First-principles data

When HfWN2 [P-6m2] is calculated with PET-OMat-S (machine-learned potential) (remark: without LO-TO splitting), the highest optical phonon frequency at Γ is 546 cm-1.
When monoclinic KLiMn₃O₆ [C2] is calculated with PBEsol (remark: doubtful: the run may have ended in a false, metastable or unconverged electronic or spin state), the magnetic moment is 0.45 μB/atom.